Calculated properties

We ran r²SCAN+rVV10 on a surface Si atom (bonded to O and 2 C, and to Si of the adsorbate; 1.4 Å below the adsorbate-free surface's top heavy atom) beside reacted SiCl2 (turned into CH3Cl2Si (with CH3 from the slab, on Si)) on low-cristobalite SiO₂ (101) facet carrying trimethylsilyloxy groups at 2.4/nm² and OH at 2.4/nm² (0.61 nm⁻² coverage) (remark: one of several forms of this termination; other products may be lower) and found that its internuclear distance of the silicon-oxygen bond is 1.66 Å, its smallest bond length d(Si–C) is 1.86 Å, its longest Si-C bond distance is 1.87 Å and its Si–Si(adsorbate) bond length is 2.37 Å.